Computed values

tetragonal Ta$_{3}$Pt$_{4}$ (I4/mmm), (110) surface, thickness t = 7.1 Å / PET-OMAD-S (machine-learned potential) / surface energy: 2.06 J/m²
HfRhPdSn (F-43m), (110) surface, 4.6 Å film / PET-OMAD-S (machine-learned potential) / surface energy: 1.22 J/m²
Cs2PdS2 (Cmc21), (010) surface, 12.5 Å film / r²SCAN+SOC (remark: doubtful: it includes the strain energy of another functional's geometry) / surface energy: 0.46 J/m²
trigonal Ag$_{8}$Cu (P-31m), (0001) surface, thickness t = 13.9 Å / PBEsol / surface energy: 1.03 J/m²
ordered In$_{0.25}$Ga$_{0.25}$Al$_{0.5}$P$_{0.5}$Sb$_{0.5}$ (Cm), (010) facet, 10.4 Å thick film / PBEsol+D3(BJ) (remark: doubtful: it includes the strain energy of another functional's geometry) / surface energy: 0.74 J/m²
Ca2Mn2P2N (C2/m), (010) surface, 9.2 Å film / PBEsol / surface energy: 1.72 J/m²
BaIrNiCu (R3m), (11-20) surface, 4.2 Å film / r2SCAN (remark: doubtful: it includes the strain energy of another functional's geometry) / surface energy: 1.35 J/m²
Sc3NiZn2 (Cmmm), (010) surface, 20.6 Å film / HSE06 (remark: doubtful: it includes the strain energy of another functional's geometry) / surface energy: 1.45 J/m²
monoclinic Pd$_{2}$Au$_{8}$Al (C2/m), (100) surface, thickness t = 6.9 Å / r2SCAN / surface energy: 1.28 J/m²
orthorhombic MgZr$_{3}$Pt$_{2}$PdIn$_{2}$ (Amm2), (010) surface, thickness t = 6.5 Å / SevenNet-0 (machine-learned potential) / surface energy: 1.31 J/m²
tetragonal Ga$_{4}$NPAs$_{2}$ (I-42m), (100) surface, thickness t = 8.0 Å / AM05 (remark: doubtful: it includes the strain energy of another functional's geometry) / surface energy: 1.18 J/m²
tetragonal MgNi$_{2}$Si$_{2}$ (I4/mmm), (100) surface, thickness t = 9.5 Å / r²SCAN+rVV10 / surface energy: 1.68 J/m²
tetragonal YNbSn (P4/nmm), (100) surface, thickness t = 6.2 Å / HISS (remark: doubtful: it includes the strain energy of another functional's geometry) / surface energy: 1.70 J/m²
trigonal In$_{3}$AlAs$_{4}$ (P3m1), (11-20) surface, thickness t = 4.2 Å / HISS (remark: doubtful: it includes the strain energy of another functional's geometry) / surface energy: 0.49 J/m²
tetragonal BaAg$_{2}$Ge$_{2}$ (I4/mmm), (100) surface, thickness t = 4.6 Å / r2SCAN / surface energy: 0.82 J/m²
cubic TiAs (P2$_{1}$3), (001) surface, thickness t = 5.0 Å / r2SCAN / surface energy: 0.31 J/m²
MgZn4O5 (Immm), (010) surface, 4.3 Å film / PBEsol / surface energy: 0.80 J/m²
tetragonal SnTe$_{3}$ (P4/nmm), (110) surface, thickness t = 9.3 Å / r2SCAN / surface energy: 0.19 J/m²
trigonal Pt$_{2}$Ga$_{2}$Al (P-3m1), (11-20) surface, thickness t = 12.7 Å / rev-vdW-DF2 (remark: doubtful: it includes the strain energy of another functional's geometry) / surface energy: 1.28 J/m²
orthorhombic FeCoNi$_{4}$ (Pmm2), (110) surface, thickness t = 6.0 Å / SOGGA (remark: doubtful: it includes the strain energy of another functional's geometry) / surface energy: 2.51 J/m²
hexagonal FePt$_{3}$ (P6$_{3}$/mmc), (10-10) surface, thickness t = 9.5 Å / r2SCAN / surface energy: 1.84 J/m²
rhombohedral BaPb$_{3}$ (R-3m), (0001) surface, thickness t = 22.9 Å / optB88-vdW (remark: doubtful: it includes the strain energy of another functional's geometry) / surface energy: 0.47 J/m²
triclinic ZnVO$_{3}$ (P-1), (001) surface, thickness t = 10.0 Å / PET-OMat-S (machine-learned potential) / surface energy: 0.45 J/m²
tetragonal GeSc$_{2}$Te$_{4}$ (I-4m2), (100) surface, thickness t = 14.6 Å / MS1 (remark: doubtful: it includes the strain energy of another functional's geometry) / surface energy: 0.28 J/m²